Simulation summary

| compound | system | method | effective coordination number of Al | mean bond length of Al [Å] | effective coordination number of Sc | mean bond length of Sc [Å] | effective coordination number of Hf | mean bond length of Hf [Å] |
|---|---|---|---|---|---|---|---|---|
| wurtzite-type Al0.75Sc0.25N containing Hf at 6.25% of cation sites and charge-balancing cation vacancies at 2.08% of cation sites | (0001) film, εxx = εyy = -1%, single SQS cell (Al32Sc12Hf3N48) | r2SCAN+rVV10 | 4.0 | 1.894 | 4.0 | 2.074 | 4.4 | 2.080 |